DFT results

Compound & Space group & Theory & Result \\
\hline
Al2GeO & I-42d, no. 122 & HSE06 + spin-orbit coupling & undoped Seebeck coefficient (300 K) 11 μV/K; undoped Seebeck coefficient (600 K) 11 μV/K; undoped Seebeck coefficient (900 K) 11 μV/K \\
Al2SbAs & P-4m2, no. 115 & HSE06 + spin-orbit coupling & undoped Seebeck coefficient (a, 600 K) -320 μV/K; undoped Seebeck coefficient (a, 900 K) -201 μV/K; undoped Seebeck coefficient (c, 600 K) -313 μV/K; undoped Seebeck coefficient (c, 900 K) -183 μV/K \\